Computed values

With r²SCAN, we obtain for antiperovskite Co₃SnC (Pm3̄m) (-2.4% biaxial strain in the (001) plane) a N(E) within ~0.2 eV of E_F of 0.416 states/eV per atom, a spin polarization P close to the Fermi level of -37.36 % and a maximum site-projected spin moment of 1.024 μB.
Calculations on rock-salt CdS (+1.5% biaxial strain in the (001) plane) with GGA-PBEsol yield a calculated density of 5.962 g/cm³, a mean nearest-neighbour (NN) spacing of 2.674 Å, a minimum first-shell distance around Cd of 2.674 Å, a distance from Cd to its farthest first-shell neighbor of 2.743 Å and an ε_⊥ (normal to the (001) plane) of -1.078 %. Experimentally, unstrained CdS (greenockite, P63mc) has a density of 4.8 g/cm³ (specific gravity of mineral).